Calculated properties

MgZnO₂ in R3m (at 2 GPa) was studied in PBEsol, where its lattice constant a equals 3.216 Å, its lattice constant c equals 31.36 Å, its density equals 4.316 g/cm³, its mean distance to the nearest neighbour equals 1.963 Å, its shortest distance from O to its first shell of neighbours equals 1.956 Å and its longest distance from O to its first shell of neighbours equals 1.973 Å.
rock-salt VN in Fm3̄m was studied in PBE, where its density of states within about 0.2 eV of the Fermi level equals 0.866 states/eV per atom and its mean Fermi velocity equals 4.338 10⁵ m/s.